According to r2SCAN with HSE06 band edges, Hᵢ in Ca₃SiO [Imma] (remark: further charges may be stable) has an ε(+1/-1) − E_v of 0.56 eV and an E_c − ε(+1/-1) of 0.03 eV. At the HSE06 level, the (01-18) surface of CuPt-ordered GaAlAs2 [R3m] (ending in GaAlAs2 over GaAlAs2, from the bulk band edges) shows a conduction band minimum below the vacuum level of 3.78 eV.